Computed values

Si: silicon with 1 H added and 2 Si removed, in charge state −1, structure af26fe | PBEsol | energy from the start 0.00 eV
Cu(111), 400 °C, 50 Pa | RPBE | lowest exchange energy with the second layer 0.00 eV | barrier of O + H 1.06 eV
AgGeI3 (P3m1) | r²SCAN+rVV10 | magnetic moment 0.0 μB/atom
Cu(aminopyrazine)(pyrazine)SiF6 | r²SCAN-D4 geometry with van der Waals radii | free diameter at the neck 2.91 Å
TaON (Pnma), (011) surface | r²SCAN | surface energy 0.9 J/m2
C15 LaRh2 (Fd-3m) | r²SCAN | magnetic moment 0.0 μB/atom
sodium hexafluoroplumbate (P-31m) | r²SCAN+rVV10 | density 4.56 g/cm³ | energy above competing phases 75 meV/atom | cohesive energy 3.71 eV/atom
LaRu3C (Pm-3m) | r²SCAN | formation energy 0.0 eV/atom
Zr6Cu16Al7 (Fm-3m), H in an interstitial position | r²SCAN | binding energy of one added H atom 0.67 eV | volume that one added H atom takes up -0.3 Å³ | change of the cell's net moment with one H atom added 0.00 μB
CaZnGa2O5 (Cmcm) | r²SCAN | magnetic moment 0.0 μB/atom
EuPb2Bi2 (P-3m1) | r²SCAN+rVV10 | volume 36 Å³/atom
SrCa3O4 (Cmmm) | evGW0 | calculated band gap 6.5 eV
CuGaO2:Mg (N_Mg = 10^20.65 cm⁻³, T_growth = 1100 °C, anion share = 0.65, Cu share = 1) | r²SCAN (remark: a lower limit) | log10 of the solubility per cm³ 21.50
CuBeGaCl6 (Cc) | r²SCAN | formation energy -1.3 eV/atom
Ge:Ga (N_Ga = 10^20.02 cm⁻³, T_growth = 850 °C) | HSE (25% exact exchange in Si, 33% in Ge) defect energies with mass action | log10 of the holes per cm³ 20.02 | log10 of the solubility per cm³ 20.68 | supersaturation -0.458 eV
InBS3 (Cc) | HSE | calculated least direct gap 3.06 eV
4H polytype of SiC containing 10^18.3 Al dopant atoms/cm³ after 1700 °C growth in a 10^−1 bar hydrogen ambient with anion share 1 followed by annealing at 1200 °C | r²SCAN (remark: hydrogen from H2 or its compound with the anion, whichever gives it the lower chemical potential; in holes, at the solubility limit) | log10 of the doping limit per cm³ 19.73
lithium antimonate (R-3) | evGW0 | calculated band gap 5.8 eV
lithium zirconium nitride (P-3m1), (0001)-oriented surface | r²SCAN+rVV10 | surface energy 0.7 J/m2
C15 ThIr2 | r²SCAN | density 18.11 g/cm³ | energy above competing phases 7 meV/atom | cohesive energy 7.57 eV/atom | states at Fermi level 1.05 per eV per atom
delafossite NdCuO2, compare: mixture | PBEsol against the same mixture | energy in PBEsol above the mixture of its competing phases 51 meV per atom
Ni2In-type calcium hydride (P63/mmc) | HSE | calculated band gap 1.5 eV
La2Ru2Al3 (I213) | r²SCAN | formation energy -0.2 eV/atom
HfN/HfO2 (2.2 nm)/SiO2 (0.7 nm) with 1 C and 2 N in the oxygen plane | PBEsol interface line-up with HSE06 oxide band edges | effective work function 4.18 eV
strontium diazenide (I4/mmm) | BEEF-vdW | formation energy -0.5 eV/atom
ThOs3As2 (P6/mmm) | the learned potential PET-MAD, at its own relaxed structure and not DFT's | volume in a learned potential, at its own relaxed structure 17.42 Å³ per atom | formation energy in a learned potential, at its own relaxed structures -0.099 eV per atom | energy above rivals in a learned potential, at its own relaxed structures 528 meV per atom
Ga-doped Si (2×10¹³ cm⁻³) under +0.32% strain | effective-mass theory with HSE06 parameters and dopant level, in ionisation statistics | freeze-out temperature 56.0 K
metaarsenous acid (Iba2) | r²SCAN | density 3.55 g/cm³ | energy above competing phases 32 meV/atom | cohesive energy 3.87 eV/atom
PbSbO2I (I4mm) | rev-vdW-DF2 | magnetic moment 0.0 μB/atom
Ni2Be (I4/mmm), (001)-oriented surface, non-spin-polarized | GGA-PBE | work function 4.9 eV
ErTmIr2 (Fm-3m) | r²SCAN | volume 19 Å³/atom
La4Pb (I4/m) | r²SCAN+rVV10 | magnetic moment 0.0 μB/atom